DFT results

[r2SCAN] bradleyite (Na₃MgCO₇P): formation energy = -2.35 eV per atom
[r2SCAN] LiSnS2 [R-3m]: formation energy = -0.81 eV per atom
[r²SCAN+rVV10] NaICl4 [C2/c]: formation energy = -0.93 eV per atom
[r2SCAN] IrLu₂LiO₆ [P2₁/c, #14]: formation energy = -2.56 eV per atom
[r²SCAN+rVV10] Ba₆PS₂At₃ [C2/m, #12]: formation energy = -1.84 eV per atom
[r2SCAN] PdCaSi₂ [Immm, #71]: formation energy = -0.62 eV per atom
[r2SCAN] InZnTiZr [P4mm, #99]: formation energy = -0.29 eV per atom
[r²SCAN+rVV10] Sn₂La₆ON [Fm3̄m, #225]: formation energy = -1.47 eV per atom
[r2SCAN] SrRh2Sb [R-3m]: formation energy = -0.60 eV per atom
[r2SCAN] Ga₅Ir₂Ba₂ [P4/mmm, #123]: formation energy = -0.56 eV per atom
[r²SCAN+rVV10] SnHg₂Cs₂I₄ [I4/mmm, #139]: formation energy = -0.96 eV per atom
[r2SCAN] Zn₃V₃C [Fd3̄m, #227]: formation energy = -0.30 eV per atom
[r²SCAN+rVV10] ordered Rb₀.₅K₀.₅TlTe [P3̄m1, #164]: formation energy = -0.76 eV per atom
[r2SCAN] Sc₈C₃O₃N [R3̄m, #166]: formation energy = -2.00 eV per atom
[r2SCAN] Pd₃CaSb [Imma, #74]: formation energy = -0.64 eV per atom
[r2SCAN] Zn8GaAl6 [P-3]: formation energy = 0.12 eV per atom